Q: What does DD-r2SCANH give for LaH2I (space group P-3m1) (+3.6% shear strain between [11-20] and [0001])?
A: The calculated Eg^dir is 4.087 eV.

Task: estimate the r2SCAN50 result for Cs₂YbCl₄ (space group I4/mmm).
Answer: calculated Eg^dir 6.921 eV

Task: estimate the HISS+SOC result for LiScBr₄ (space group P2/m).
Answer: calculated Eg^dir 4.108 eV

Task: estimate the DD-PBE0 result for TlNaS (space group P4/nmm).
Answer: calculated Eg^dir 1.972 eV

Task: estimate the AM05 result for Ca₃NSb (space group Pm-3m).
Answer: calculated Eg^dir 0.293 eV

Experiment gives unstrained CaO (phase not stated) a smallest direct gap of 6.93 eV (85 K, from exciton states).
Q: What does HSE06 give for CaO (space group P6₃/mmc) ((0001) in-plane biaxial strain of -0.75%)?
A: The calculated Eg^dir is 5.204 eV.

Task: estimate the HSE06+D3 result for HfS₂ (space group R-3m).
Answer: calculated Eg^dir 2.952 eV

Task: estimate the r2SCAN result for SrGe₂Se₃ (space group P-3m1).
Answer: calculated Eg^dir 1.043 eV

Task: estimate the HSE06 result for Al₂NP (space group Pmn2₁) ((001) in-plane biaxial strain of -1%).
Answer: calculated Eg^dir 1.119 eV

Task: estimate the r2SCAN result for In2AlGaAs2Sb2 (space group Pm).
Answer: calculated Eg^dir 0.262 eV

Q: What does LDA give for Sr₃MoO₆ (space group C2/m)?
A: The calculated Eg^dir is 2.440 eV.

Task: estimate the HSE06 result for LiSr₂NTe (space group P4/mmm).
Answer: calculated Eg^dir 0.980 eV